Computed values

We ran HSE06 hybrid DFT on the C interstitial near the SiO₂/4H-SiC(112̄0) interface (a-SiO₂, distance to interface 1 = 4.7 Å, q = +2: bonds to 2 O + 1 Si, q = -2: bonds to 1 O + 2 Si) (remark: one site in one model; includes a wider rearrangement of the stack; not converged with the cell's size; this method missed its lab check) and found that its E(+2/0) − EV in terms of the 4H-SiC valence band edge is 1.52 eV, its ε(+2/0) relative to the conduction band minimum of 4H-SiC, measured downward is 1.61 eV, its (+2/0) charge transition level above the a-SiO₂ VBM is 3.82 eV, its energy from the +2/0 transition level up to the amorphous SiO₂ CBM is 3.65 eV, its E(0/-1) − EV in terms of the 4H-SiC valence band edge is 2.59 eV and its ε(0/-1) relative to the conduction band minimum of 4H-SiC, measured downward is 0.55 eV.